First-principles data

Task: estimate the transition-state theory on HSE06-D3(BJ)//r2SCAN+rVV10 with a ωB97M-V cluster correction result for the etch step (*Si)2(*SiCl)Si• + NF3(g) → (*Si)2(*SiCl)SiF + NF2(g) (the dangling bond taking F from NF3) on Cl-terminated Si(100)-(2×1) (one Cl per dimer atom) (simulation cell of 1.18 nm²) (remark: r2SCAN+rVV10 missed its lab check on barriers; semilocal DFT tends to lower or remove radicals' barriers).
Answer: log10 reaction rate (s⁻¹ per free site, from gas, 1 Torr, 25 °C) -1.7, log10 reaction rate (s⁻¹ per free site, from gas, 1 Torr, 250 °C) 0.2, log10 reaction rate (s⁻¹ per free site, from gas, 1 Torr, 600 °C) 1.5 and log₁₀ of the surface reaction rate constant k (s⁻¹) from the adsorbed state at 25 °C 6.8

Q: What does transition-state theory on RPBE//r2SCAN+rVV10 give for the etch step (*O)3Si(OH) + HF(g) → (*O)3SiF + H2O(g) (HF replacing OH, with a neighbouring group of the surface as the proton's relay) on amorphous SiO2 surface with 4.1 OH nm⁻² (Si site with initial Si–O bond lengths of 1.60, 1.63, 1.64 and 1.64 Å, cell area 1.45 nm²) (remark: r2SCAN+rVV10 missed its lab check on barriers; one patch of a glass that a learned potential made; one site of one small amorphous model; the surface is metastable, as it has a lower form)?
A: The log10 of the rate per empty site in s⁻¹ for gas-phase reactant at 1 Torr crossing the barrier at 25 °C is -22.2, the log10 of the rate per empty site in s⁻¹ for gas-phase reactant at 1 Torr crossing the barrier at 250 °C is -12.1, the log10 of the rate per empty site in s⁻¹ for gas-phase reactant at 1 Torr crossing the barrier at 600 °C is -6.7 and the log10 k (k in s⁻¹) at 25 °C, starting from the adsorbed state is -14.3.